As measured, La2CuO4 (Cmce) has a density of 7.03 g/cm³ (single crystal, annealed in N2). lanthanum cuprate (La2CuO4) [Cmce, orthorhombic] was studied in r²SCAN, where its density equals 7.06 g/cm^3, its decomposition energy (negative if stable) equals 25 meV atom⁻¹ and its E_coh per atom equals 6.15 eV/atom.

Within r²SCAN, Be2NbN3 [P-3m1, trigonal] is found to have a ΔE_f of -1.0 eV/atom.

Within r²SCAN, Cu6TaNbS8 [F-43m, cubic] is found to have a cell volume per atom of 21 Å³/atom.

Within r²SCAN+rVV10, Li2In2GeSe6 [Cc, monoclinic] is found to have a ΔE_f of -0.8 eV/atom.

Within r²SCAN+U, gillespite (BaFeSi4O10) (remark: the magnetic order is undecided) is found to have a site magnetic moment (max.) of 3.45 μB and a saturation magnetic polarisation J_s of 0.20 T.

Within r²SCAN, LuPdTl [P-62m, hexagonal] is found to have an electronic DOS at the Fermi energy normalised by its fuller-side mean of 1.41 and an average density of states on the fuller side of 0.49 per eV per atom.

Measurements on Ba(OH)2(H2O) (phase not stated) find a density of 3.743 g/cm³ (298 K). Ba(OH)2·H2O [Pm, monoclinic] was studied in r²SCAN+rVV10, where its density equals 3.72 g/cm^3, its decomposition energy (negative if stable) equals 56 meV atom⁻¹ and its E_coh per atom equals 4.12 eV/atom.

Within r²SCAN+rVV10, potassium aurate (KAuO2) [Immm, orthorhombic] is found to have a shear modulus G of 16.2 GPa and a Young's modulus E of 42.7 GPa.